Computed values

WP (space group P-6m2, No. 187) by optB88-vdW -> formation energy -0.35 eV/atom